SrNiTeO6 (P312, #149), (11-20) slab, t_film = 5.0 Å by r²SCAN+rVV10 => theoretical band gap 1.21 eV
LuCuPbSe3 (Cmcm, #63) by LDA => theoretical band gap 0.89 eV
YInGaN3 (P21, #4), (100) slab, t_film = 10.6 Å by SCAN+rVV10 => theoretical band gap 1.55 eV
Au2Sn (I4/mmm, #139), (001) slab, t_film = 12.7 Å by LDA => theoretical band gap 0.00 eV
SrNiGe3 (I4mm, #107), (100) slab, t_film = 6.5 Å by HSE06 => theoretical band gap 0.00 eV
ScNb2O6 (P21/c), (010) surface, 9.5 Å film by MS-PBEl => theoretical band gap 0.56 eV
TiVRuSn (F-43m) by r²SCAN+D3(BJ) => theoretical band gap 0.00 eV
L12 TiAl3, (111) slab, t_film = 4.6 Å by PBEsol+DMFT => theoretical band gap 0.00 eV; vs expt.: bulk TiAl3 (phase not stated): band gap = 0 eV (metallic, no gap)
NaMg2AlSe4 (I-42m) by HSE06 => theoretical band gap 3.57 eV
PbSn5Se2S4 (C2, #5) by LDA => theoretical band gap 0.00 eV
BaMg2O3 (Immm, #71) by HSE06 => theoretical band gap 4.70 eV
NaSbSeS (P2/m, #10) by PBEsol => theoretical band gap 0.69 eV
Sr2AgBi (Fm-3m, #225), (110) slab, t_film = 11.2 Å by r2SCAN => theoretical band gap 0.18 eV
PuOCl (P4/nmm, #129), (100) slab, t_film = 7.9 Å by r2SCAN => theoretical band gap 0.29 eV
Rh5CoAl4, thin film exposing the (110) face, about 8 Å thick, with copper in place of the outermost aluminum by HSE06 => theoretical band gap 0.00 eV
Fe3Pt (I4/mmm, #139), (100) slab, t_film = 9.1 Å by HSE06 => theoretical band gap 0.00 eV
MgAl2Se4 (I-42m, #121) by LDA => theoretical band gap 2.04 eV
BaAuFeF6 (C2, #5) by evGW0@r²SCAN => theoretical band gap 4.60 eV
Pd2Au2Ag3 (C2/m, #12), (100) slab, t_film = 8.8 Å by PBEsol => theoretical band gap 0.00 eV
CaAlF6 (Fm-3m, #225) by PBEsol => theoretical band gap 0.00 eV
Mn6SiGeC2 (I-42m) by BEEF-vdW (remark: doubtful) => theoretical band gap 0.00 eV
In2Te5 (C2/m, #12), ultrathin sheet, 3L by mTASK => theoretical band gap 1.45 eV
ScRhTe (F-43m, #216) by evGW0@r²SCAN => theoretical band gap 0.68 eV
Hf3Fe2In (P4/mmm, #123) by mBEEF => theoretical band gap 0.00 eV